| compound | space group | case | method | result | expt. |
|---|---|---|---|---|---|
| sodium ozonide | P2₁, monoclinic | -1% uniaxial strain along [001] | LDA | DOS near EF (about ±0.2 eV) 1.135 states/eV per atom | - |
| IrMo₂Ni | Pmm2, orthorhombic | - | PBEsol | DOS near EF (about ±0.2 eV) 0.746 states/eV per atom; average band velocity magnitude at EF 3.968 10⁵ m/s; VRH shear modulus G 143.8 GPa; Young's modulus (Voigt–Reuss–Hill average) 372.2 GPa; polarization-averaged intraband plasma energy 5.427 eV; directionally averaged resistivity–mean free path product 8.261 10⁻¹⁶ Ω m² | - |
| Au3PSe4 | I-42m | - | SevenNet-0 (machine-learned potential) | mean atomic volume 25 A^3/atom | - |
| zirconium(II) oxide | P-62m, hexagonal | on the lattice of TiO | PBEsol | phonon-limited in-plane resistivity ρab at 300 K 10.25 μΩ cm; e-ph resistivity at 300 K (I ∥ c) 12.01 μΩ cm; electron-phonon interaction constant lambda 0.067; electron MFP at 300 K 61.74 nm | - |
| palladium | R-3m, rhombohedral | - | PBEsol | DOS near EF (about ±0.2 eV) 2.305 states/eV per atom; average band velocity magnitude at EF 2.305 10⁵ m/s; VRH shear modulus G 43.47 GPa; Young's modulus (Voigt–Reuss–Hill average) 121.8 GPa; energy relative to the face-centred cubic (fcc) structure 26.37 meV atom⁻¹; VRH Poisson's ratio 0.401 | Pd (Fm-3m): shear modulus 43 GPa (polycrystal, coarse-grained, fully dense); Pd (fcc, Fm-3m): Young's modulus 115 GPa (293 K, static), Poisson's ratio 0.39 (298 K, annealed) |
| zinc-blende beryllium selenide | - | - | PBEsol | calculated Eg 2.5 eV | band gap 4.0 eV |
| CoRh₃ | Pm-3m, cubic | - | HISS | net magnetic moment μ 1.5 Bohr magnetons per atom | - |
| stibnite Sb2S3 | Pnma | +2% uniaxial strain along [001] | PBEsol0 | calculated Eg 2.6 eV | unstrained Sb2S3 (Pnma): band gap 1.78 eV (direct) |
| As₄Ga₃In₄P₃ | R3m, rhombohedral | -3% uniaxial strain along [0001] | PBE0 | mean atomic volume 24 A^3/atom | - |
| Rh2IrSb | I4/mmm | on the lattice of Rh2CoSb | HISS | DOS near EF (about ±0.2 eV) 0.761 states/eV per atom; average band velocity magnitude at EF 3.253 10⁵ m/s | - |
| La₂P₂PdPt | P-6m2, hexagonal | +1% biaxial strain in the (0001) plane | PBEsol | mean atomic volume 21 A^3/atom | - |
| Mg3Zn2Te5 | I-4m2 | - | r2SCAN | cell length a 4.460 Å; lattice constant c 31.84 Å; D_calc 4.413 g cm⁻³; average nearest-neighbor distance ⟨dNN⟩ 2.719 Å | - |